When rhombohedral BiSnPS₆ (R3) is calculated with GGA-PBEsol, the E_form is -0.20 eV per atom.
When tetragonal CrPt₉Ag₂ (P4/mmm) is calculated with HSE (remark: doubtful: it includes the strain energy of another functional's geometry), the E_form is -0.12 eV per atom.
We ran SOGGA on tetragonal Zr₂ZnAl (P4/mmm) and found that its E_form is -0.37 eV per atom.
When cubic Ti₆ZnGa (Pm3̄) is calculated with PET-OMat-S (machine-learned potential), the E_form is -0.22 eV per atom.